Simulation summary

Compound & Case & Functional & Remark & Result \\
\hline
clean ruthenium (0001) surface & reaction Ru(dmbd)(CO)3 → C9H9O3Ru* + H* (by C-H scission; Ru(dmbd)(CO)3 = tricarbonyl(2,3-dimethylbutadiene)ruthenium) at a full inhibitor layer of aniline (bound by aniline → C6H6N* + ½ H2; 1.9 per nm²), 1.57 nm² periodic slab model & r2SCAN+rVV10 & not checked against measurements; other bonds change too & reaction energy (from the separated reactants to the adsorbed products) -3.00 eV \\
CH$_{3}$C(a) → CH$_{3}$(a) + C(a) on the molybdenum (110) surface & - & optB88-vdW//rev-vdW-DF2 & not checked against measurements & reaction energy (each species adsorbed separately) 0.02 eV \\